At the transition-state theory on r²SCAN+rVV10 level, the reaction Hf(NMe2)4 → Hf(NMe2)3* + NMe2* (Hf(NMe2)4 = tetrakis(dimethylamido)hafnium) at a full inhibitor layer of ethanethiol (bound by EtSH → C2H5S* + ½ H2; 6.3 per nm²), less one molecule per cell, on bare Ru(0001) (1.57 nm² cell, gas at 10 Pa) (remark: not checked against measurements; a structure isn't fully relaxed; from a constrained structure, not a true saddle; the inhibitors move aside, over an unknown barrier; with estimated vibrations) shows a log10 of the pre-exponential factor for the reaction from the adsorbed state in s⁻¹ at 250 °C of 8.6 and a log10 of the forward rate constant from the adsorbed state (s⁻¹) at 250 °C of -22.7. According to PBEsol, polar orthorhombic Hf0.5Zr0.5O2 containing Ge on 6.25% of cation sites and uncompensated V_O on 1.56% of O sites (no applied stress, one quasirandom Hf15Zr15Ge2O63 supercell, single-domain homogeneous reversal by way of the T phase (P4_2/nmc)) (remark: not checked against measurements; the tetragonal structure is distorted) has an energy barrier for polarization reversal of 39.2 meV per formula unit, a ΔE(reversed − initial), same dopant site occupancy of 22.8 meV per formula unit and a ½ΔP on switching, c-axis component of 45.3 μC/cm². At the r²SCAN on HSE06 geometries level, a substitutional Mg dopant in diamond (carbon) (charge -1, spin 1/2, about C3v symmetry, nucleus: C with 4 C at 1.49 to 1.56 Å and 1 Mg at 2.55 Å, 1.49 Å from the atom with the most spin, mean of 3 alike) (remark: in a test radical the isotropic part was over 25% off the all-electron value) shows an isotropic ¹³C hyperfine coupling constant of -16.9 MHz and a ¹³C anisotropic hyperfine parameter b (A∥ = a + 2b) of 1.91 MHz. According to HSE06-D3(BJ)//r²SCAN+rVV10, the etch step (*Ge)(*GeH)GeF2 + HF(g) → (*Ge)GeF3 + *GeH2 (HF breaking the Ge-Ge chain bond; once the site has reacted with 1 HF) on hydrogen-terminated germanium (110) with one Ge-H bond per top-layer atom (simulation box with 1.36 nm² in-plane area) (remark: its k-points omit Γ, so the gap may be too wide) has a theoretical initial thin-slab band gap including surface states of 2.41 eV, a highest occupied orbital energy of the initial slab on the absolute vacuum scale of -5.42 eV, a lowest unoccupied orbital energy of the initial slab on the absolute vacuum scale of -3.01 eV, a theoretical thin-slab bandgap (transition state, surface states included) of 1.77 eV and a theoretical HOMO–LUMO gap of the thin slab with the reaction products adsorbed, including surface states of 2.10 eV. At the r²SCAN level, an unsupported (110) film with a thickness of 1.21 nm, made of nickel monoaluminide (Pm-3m, no. 221) (6 atomic planes, ordered array of 8.6 O adatoms per nm² on the upper surface, at 300 K, current flow in the [001] direction) (remark: not checked against measurements) shows a ballistic conductance per unit width G/W of 11.7 G₀/nm, a ballistic conductance per unit cross-sectional area of 0.744 ×10¹⁵ S/m², a conductance per unit cross section relative to bulk in the ballistic limit of 0.754, a ratio of electrical conductivity to that of the bulk for a common constant relaxation time of 0.551 and a ballistic conductance ratio G/G_clean (same crystallographic direction) of 0.747. According to PBEsol, Be_{i} migration in alpha-quartz silicon dioxide (path: the lowest for long-range travel along one line, charge +2) (remark: not checked against measurements) has an activation barrier for hopping of 0.51 eV, a migration volume (positive if pressure raises the barrier) of -3.8 Å³, a biaxial strain sensitivity of the activation energy for migration, (001) plane, tension positive of 9 meV/%, a lowest (signed) strain coefficient of the migration energy among orientations, under uniaxial tension along [100] of -5 meV/% and a maximum strain derivative of the migration barrier over orientations, uniaxial stress along [100] (tensile strain positive) of 12 meV/%. According to HSE06 on r²SCAN geometries, an In atom (bonded to 4 O at 2.03 to 2.10 Å) in amorphous In-Ga-Zn oxide (In:Ga:Zn = 10:1:1) (defect-free, quenched sample 3) (remark: such values missed their lab check, which had only other elements; a learned potential made the glass) has a C_Q(¹¹⁵In) of -119 MHz. According to HSE06 + Boltzmann transport with a constant relaxation time, LaMg2Pd (Cmcm) (r2SCAN structure, axes a < c < b) (remark: the same calculation in r2SCAN missed its lab check on Hall coefficients for a constant mean free path; the mean Hall coefficient's sign depends on the scattering that is assumed; so anisotropic that a polycrystal's value can lie far from the mean) has an ordinary RH at 295 K (H ∥ a, low-field limit, negative if electron-like) of 4.22 ×10⁻¹⁰ m³/C, a low-field ordinary Hall constant at 295 K for a field applied along the b direction (positive if hole-like) of -4.62 ×10⁻¹⁰ m³/C, an ordinary Hall coefficient R0 in the low-field limit (T = 295 K, H ∥ c, negative for electrons) of -9.81 ×10⁻¹⁰ m³/C and a low-field ordinary Hall constant at 295 K, averaged over field directions (positive if hole-like) of -3.41 ×10⁻¹⁰ m³/C. At the PBEsol (partly with r²SCAN force constants) + T-matrix and Boltzmann transport level, a substitutional Sb dopant in c-silicon (charge state +1, free-carrier scattering neglected, defect concentration 1 × 10²⁰ cm⁻³) (remark: the same calculation in r2SCAN missed its lab check on dopants that give free carriers) shows a phonon thermal conductivity at 200 K of 90.5 W m⁻¹ K⁻¹, a phonon thermal conductivity at 400 K of 49.9 W m⁻¹ K⁻¹ and a phonon thermal conductivity at 600 K of 34.9 W m⁻¹ K⁻¹. At the transition-state theory on r²SCAN+rVV10 level, the reaction [C7H5O2]* + Ru(tmm)(CO)3 → [C7H5O2]Ru(tmm)(CO)2* + CO (Ru(tmm)(CO)3 = tricarbonyl(trimethylenemethane)ruthenium) at a full inhibitor layer of benzoic acid (bound by PhCOOH + NH2* → C7H5O2* + NH3; 4.3 per nm²) on amorphous Si3N4 with 4.3 NH2 and 4.3 NH per nm² (1.16 nm² cell, gas at 10 Pa) (remark: not checked against measurements; from a constrained structure, not a true saddle; its edge-sharing tetrahedra may be unusually reactive; one patch of a glass that a learned potential made; the final products' energy is unknown; the slab has a lower form; with estimated vibrations) shows a log10 of the net rate per site in s⁻¹ at 150 °C, for this reaction in the absence of competing ones of -60.4, a log10 of the net rate per site in s⁻¹ at 250 °C, for this reaction in the absence of competing ones of -48.9 and a log10 of the net rate per site in s⁻¹ at 350 °C, for this reaction in the absence of competing ones of -41.1. At the r²SCAN molecular dynamics level, one impact of a neutral 6.8 eV Xe atom on bare Pt(111) (incident at 30° from the normal, on a line that passes 1.38 Å from Pt at the top and 1.69 Å from Pt at the top, slab at 0 K, depths below the host's highest atom, negative above it) (remark: one trajectory, not a mean) shows a projectile depth after 1.3 fs of -4.41 Å, a projectile depth after 24 fs of -3.78 Å, a projectile depth after 44.4 fs of -3.21 Å, a projectile depth after 65 fs of -2.65 Å, a projectile depth after 86.4 fs of -2.10 Å and a projectile depth after 112.7 fs of -1.66 Å. According to HSE06 on r²SCAN+rVV10 geometries, Mg-Ta co-doped h-BN-like GaN (33.3% Mg, 16.7% Ta of cation sites), constrained to be planar (no applied stress, one SQS realization with cell contents Ga24Mg16Ta8N48) (remark: this method missed its lab check) has a theoretical band gap (counting any defect levels) of 2.6 eV. At the rev-vdW-DF2//r²SCAN+rVV10 level, the reaction 1/2 H2(g) → H(surface) on initially bare InP(110), after adsorbing 16.3 H per nm² (1.47 nm² cell) (remark: r2SCAN+rVV10 missed its lab check on metals; a rebuilt layer, which a real surface needn't reach) shows a coverage-averaged reaction energy, 0 → this coverage of 0.03 eV and an incremental reaction energy, averaged from 12.2 per nm² up to this coverage of 0.10 eV. At the r²SCAN+rVV10 level, TiN(111), with a full layer of O in the places of the next N, after adsorbing 6.5 Cl per nm² (periodic surface cell, 0.93 nm² in area) (remark: a rebuilt layer, which a real surface needn't reach) shows an average Bader charge before modification on lifted surface Ti bonded to 1 added Cl of 2.09 e, a ⟨q_Bader⟩ after modification, lifted surface Ti bonded to 1 added Cl of 2.21 e, a mean d(Ti–O) of intact back bonds before modification (lifted surface Ti bearing 1 added Cl) of 1.957 Å and a mean intact Ti–O back-bond length after modification for a raised surface Ti atom bound to 1 added Cl of 1.838 Å. At the RPBE ΔSCF on r²SCAN+rVV10 geometries level, a surface Ru atom (bonded to H, 6 Al and 4 Ru, and to Si of the adsorbate; 0.2 Å above the adsorbate-free surface's top heavy atom) beside intact adsorbed SiH3 on bare RuAl(110) (coverage 1.00 per nm²) (remark: its lab check passed, but had no case like this; partly dissociated, with a bond stretched by over 18%; at best metastable, as a reacted form is lower) shows a Ru 3d5/2 binding energy shift relative to the substrate peak of 0.29 eV. According to ωB97X-D3(BJ), gaseous nPrCHO⁺ (doublet, cation of: butanal) has a zero-point energy EZP of 3.011 eV. At the rev-vdW-DF2 level, the reaction HCl* → Cl* + H* on Si-terminated tetragonal MoSi2(112) precovered with 3.2 CH per nm² (1.24 nm² cell) shows a r(Cl···H) of the scissile bond in the transition structure of 1.42 Å, a magnitude of the imaginary frequency at the transition state in the rigid-slab approximation of 54 1/cm, a net Bader charge of the adsorbate at the transition state of -0.18 e and an E_ZPE(TS) − E_ZPE(IS) of -0.04 eV. At the transition-state theory on rev-vdW-DF2//r²SCAN+rVV10 level, the reaction [C2H3O2]* + Ru(tmm)(CO)3 → [C2H3O2]Ru(tmm)(CO)2* + CO (Ru(tmm)(CO)3 = tricarbonyl(trimethylenemethane)ruthenium) at a full inhibitor layer of acetic acid (bound by AcOH → C2H3O2* + ½ H2; 6.8 per nm²) on clean Co(0001) surface (supercell area 1.47 nm², p_gas = 10 Pa) (remark: not checked against measurements; the separated products may be too high; with estimated vibrations) shows a kB T² d ln k_des/dT for the gaseous product at 250 °C of 0.23 eV and a 250 °C desorption rate constant of the gaseous product, as log10(k/s⁻¹) of 12.4. According to r²SCAN, one N atom replacing one O atom in a-InGaZnO4 cooled at a rate of 270 K ps⁻¹ (q = 0, d(N–Zn) = 1.92, 1.97 Å, d(N–In) = 2.10 Å) (remark: a learned potential made the glass) has a Bader charge q_Bader of that N of -1.10 e. At the a mean-field microkinetic model on r²SCAN+rVV10//rev-vdW-DF2 (worse than guessing on published processes) level, thermal ALD of NiSi2 on Si-terminated NiSi2(111) from Ni(Me-amd)2, then SiH4 (doses: 10 Pa for 2 s then 100 Pa for 10 s, with 5 s purges, Me-amd: N,N'-dimethylacetamidinate) (remark: this model missed its lab check; growth from the precursor alone may be false; the precursor already loosens a ligand as it lands; the model has no sink for the precursor's carbon, so any that stays limits growth; saturation is unsure, as dense layers rebuild the surface; self-limited growth, with solid C favoured; the amount may depend on the film's assumed reach) shows a net Ni loading per cycle at T = 400 °C of 19 atoms/nm² and a net Si loading per cycle at T = 400 °C of 26 atoms/nm². At the HSE06 level, SnMo6Se8 (R-3, no. 148) (relaxed using the r2SCAN functional) shows a Sharvin conductance per unit area through the (0001) plane of 0.124 ×10¹⁵ S/m², a Sharvin conductance per unit area through the (10-10) plane of 0.101 ×10¹⁵ S/m², a Sharvin conductance per unit area through the (11-20) plane of 0.101 ×10¹⁵ S/m² and a Sharvin conductance per unit area through the (10-11) plane of 0.110 ×10¹⁵ S/m². At the RPBE//rev-vdW-DF2 level, CO adsorbed on Al-terminated Al3Ta(110) (remark: the same calculation in rev-vdW-DF2 missed its lab check on binding energies) shows an adsorption Gibbs free energy ΔG_ads(T, p) at T = 200 °C and p = 10 Pa, harmonic approximation of 0.65 eV, an adsorption Gibbs free energy ΔG_ads(T, p) at T = 300 °C and p = 10 Pa, harmonic approximation of 0.88 eV and an adsorption Gibbs free energy ΔG_ads(T, p) at T = 400 °C and p = 10 Pa, harmonic approximation of 1.11 eV. According to CCSD(T)//ωB97X-D3(BJ), the gas-phase electron-impact dissociative ionization FeF2(CO) + e⁻ → F⁺ + FeF(CO) + 2e⁻ (remark: not checked against measurements) has a thermodynamic threshold (T = 0 K) of 22.33 eV. According to HISS, interstitial Ru in α-gallium(III) nitride (spin magnetic moments of 0 and 1 μB in charge states +2 and +1, respectively) (remark: one charge is never the lowest (negative U); this method missed its lab check) has a (+/2+) double donor level above the valence band of 2.97 eV and a (+/2+) double donor level below the conduction band of 1.09 eV.